When Sc<sub>5</sub>CoCu<sub>4</sub> in P4/mmm, no. 123 is calculated with r2SCAN, the relative change in magnetic moment per unit volumetric strain, (dM/M)/(dV/V) is 1.57 and the bulk modulus −V(∂P/∂V) is 96.1 GPa.
We ran r2SCAN on Ca<sub>3</sub>Zn<sub>9</sub>Ge<sub>2</sub> in Immm, no. 71 and found that its Zn 3d electron count per atom (filled states) is 10, its band center ε_3d − E<sub>F</sub> of occupied Zn states is -7.58 eV, its Ge 4s electron count per atom (filled states) is 1.8, its band center ε_4s − E<sub>F</sub> of occupied Ge states is -8.63 eV, its Ge 4p electron count per atom (filled states) is 4.1 and its band center ε_4p − E<sub>F</sub> of occupied Ge states is -3.12 eV.
We ran r2SCAN on lanthanum zinc titanate (La<sub>2</sub>ZnTiO<sub>6</sub>) in R-3, no. 148 and found that its m<sub>h</sub>* (ab plane) is 1.4 m_0 and its effective hole mass along the crystallographic c axis is 1.2 m_0.
We ran r²SCAN+U on NaLaFeWO<sub>6</sub> in P2<sub>1</sub>, no. 4 and found that its B/G ratio is 2.49, its longitudinal acoustic velocity is 5.48 km/s, its transverse acoustic velocity is 2.80 km/s, its mean acoustic wave velocity is 3.14 km/s, its T<sub>Debye</sub> is 405 K and its amorphous limit of the lattice thermal conductivity is 1.2 W/m·K.
We ran r2SCAN on Ni3Ge2 in Cmcm and found that its hyperbolic window width is 0.00 eV and its avg. Im ε<sub>inter</sub> for λ from 800 to 2500 nm is 24.
When Ti<sub>2</sub>CrCo in Fm-3m, no. 225 is calculated with r2SCAN, the color coordinate L* is 76, the a* is 3, the b* is 2 and the colour coordinate C* (CIELAB) is 3.
We ran r2SCAN on Nb<sub>3</sub>Rh<sub>2</sub>Pt in P4/mmm, no. 123 and found that its E<sub>f</sub> is -0.54 eV/atom.
We ran r2SCAN on Pt<sub>6</sub>CuGa in P4/mmm, no. 123 and found that its plasma energy is 5.71 eV, its square root of the mean-square Fermi velocity is 4.19 ×10⁵ m/s, its ρ<sub>0</sub> × λ is 7.09 ×10⁻¹⁶ Ω m², its plasma frequency along the direction where it is lowest is 5.68 eV, its largest intraband plasma frequency is 5.76 eV and its electrical resistivity times electron mean free path (ρ·λ) for transport along the best axis is 6.97 ×10⁻¹⁶ Ω m².